Calculated properties

triclinic H2S·2HF (P1) was studied in r2SCAN+rVV10, where its electron effective mass m* equals 0.55 m_0.
monoclinic potassium hexachloromolybdate(IV) (C2/m) was studied in r2SCAN+U+rVV10, where its electron effective mass m* equals 5.30 m_0.
C16H16N4O4 (P-1) was studied in r2SCAN+rVV10, where its electron effective mass m* equals 3.50 m_0.
Within r2SCAN+rVV10, monoclinic TlOsHCl6 (Cm) is found to have an electron effective mass m* of 9.50 m_0.
Within r2SCAN meta-GGA, YbBeF4 (P21/c) is found to have an electron effective mass m* of 0.55 m_0.
half-Heusler LuPtSb (F-43m) was studied in r2SCAN meta-GGA, where its electron effective mass m* equals 0.04 m_0.
Within r2SCAN+U+rVV10, CsFeCrCl6 (C2) is found to have an electron effective mass m* of 39.00 m_0.
Within r2SCAN meta-GGA, monoclinic KHoP4O12 (C2/c) is found to have an electron effective mass m* of 0.52 m_0.
CuZnMo2O8 (P1) was studied in r2SCAN meta-GGA, where its electron effective mass m* equals 30.00 m_0.
monoclinic BiMnS2Br (C2/m) was studied in r2SCAN meta-GGA, where its electron effective mass m* equals 0.50 m_0.
CuAuGa2O4 (P-6m2) was studied in r2SCAN meta-GGA, where its electron effective mass m* equals 0.47 m_0.
Within r2SCAN+rVV10, triclinic C17H14Cl2N2O2 (P-1) is found to have an electron effective mass m* of 3.10 m_0.